Computed values

| Compound | Symmetry | Functional | Result |
|---|---|---|---|
| CoRuS2 | P-4m2 | r2SCAN+rVV10 | modulus of rigidity (G) 38.4 GPa; Young modulus 95.4 GPa; Poisson's ratio ν 0.24; theoretical density 5.54 g/cm^3; bulk modulus 40.1 GPa; elastic anisotropy index Aᵁ 6.7 |
| HfAs2O7 | C2/c | r²SCAN | VB1–VB2 splitting 0.00 eV |